DFT results

Within HSE06, MoPt5 (Cmmm) (fixed FePt5 cell) is found to have an average DOS within approximately ±0.2 eV of the Fermi level of 0.721 states/eV per atom. PtGe2 (platinum digermanide) (Pnnm) (fixed PtSi2 cell) was studied in PBEsol, where its average DOS within approximately ±0.2 eV of the Fermi level equals 0.316 states/eV per atom, its ħω_p (directional average) equals 4.324 eV and its orientation-averaged ρλ product equals 16.25 10⁻¹⁶ Ω m². CoWN2 (P63mc) was studied in HSE06 (remark: not the ground state), where its average DOS within approximately ±0.2 eV of the Fermi level equals 0.103 states/eV per atom, its spin polarisation of the electronic states near the Fermi level equals -37.24 % and its largest local magnetic moment (spin contribution) equals 2.376 μ_B. Within HSE12s, DyIrSi3 (I4mm) is found to have an average DOS within approximately ±0.2 eV of the Fermi level of 0.215 states/eV per atom, a spin polarisation of the electronic states near the Fermi level of 0.82 % and a largest local magnetic moment (spin contribution) of 5.050 μ_B. When DyIrSi3 (I4mm) is measured, the ordered moment is 8.7 μB (for Dy, average moment, incommensurate modulated structure, 161Dy Mossbauer). VNb2C2 (R-3m) was studied in LDA, where its average DOS within approximately ±0.2 eV of the Fermi level equals 0.450 states/eV per atom. Within PBEsol, β-manganese monoboride (ε_biax = +1% in the (100) plane) is found to have an average DOS within approximately ±0.2 eV of the Fermi level of 0.572 states/eV per atom, a spin polarisation of the electronic states near the Fermi level of 30.89 %, a largest local magnetic moment (spin contribution) of 1.789 μ_B, a strain energy E_s of 2.699 meV/atom and an average in-plane normal stress (+ tensile, − compressive) of 5.485 GPa. Within rMS-RPBEl, HfGa2 (P6/mmm) is found to have an average DOS within approximately ±0.2 eV of the Fermi level of 0.177 states/eV per atom and a ⟨v_F⟩ of 5.190 10⁵ m/s. Within r²SCAN+SOC, rock-salt InAs (Fm-3m) (+2% biaxial strain in the (001) plane, other dimensions held) is found to have an average DOS within approximately ±0.2 eV of the Fermi level of 0.568 states/eV per atom, a ⟨v_F⟩ of 7.475 10⁵ m/s, a strain energy E_s of 9.884 meV/atom and an average in-plane normal stress (+ tensile, − compressive) of 3.213 GPa. Hf2PdAg (Fm-3m) was studied in PBEsol, where its average DOS within approximately ±0.2 eV of the Fermi level equals 1.066 states/eV per atom and its ⟨v_F⟩ equals 3.893 10⁵ m/s. Within r²SCAN+SOC, La2RhSe (R-3m) is found to have an average DOS within approximately ±0.2 eV of the Fermi level of 0.611 states/eV per atom and a ⟨v_F⟩ of 4.054 10⁵ m/s. Within PBEsol, TaAuCu (P-6m2) is found to have an average DOS within approximately ±0.2 eV of the Fermi level of 0.319 states/eV per atom, a ⟨v_F⟩ of 6.099 10⁵ m/s, an arithmetic mean of the Voigt and Reuss shear moduli of 81.80 GPa, an isotropic Young's modulus in the Voigt–Reuss–Hill (VRH) scheme of 217.0 GPa, an elastic constant C11 of 347.4 GPa and an elastic constant C12 of 155.2 GPa. C11b molybdenum digermanide was studied in rev-vdW-DF2, where its average DOS within approximately ±0.2 eV of the Fermi level equals 0.254 states/eV per atom and its ⟨v_F⟩ equals 3.848 10⁵ m/s. Within LDA (VWN), HfTe2 (P63mc) (at 4.5 GPa) is found to have an average DOS within approximately ±0.2 eV of the Fermi level of 0.328 states/eV per atom. Hf2GaN (P63/mmc) (+1.5% [1-100] uniaxial strain, lateral dimensions fixed) was studied in LAK (remark: doubtful), where its average DOS within approximately ±0.2 eV of the Fermi level equals 0.291 states/eV per atom. Within AM05+SOC, ZrSnSe3Te (P3m1) (fixed ZrTiSe3Te cell) is found to have an average DOS within approximately ±0.2 eV of the Fermi level of 0.248 states/eV per atom. Within LDA, Hf2RuRh (P4/mmm) is found to have an average DOS within approximately ±0.2 eV of the Fermi level of 0.665 states/eV per atom and a ⟨v_F⟩ of 4.283 10⁵ m/s.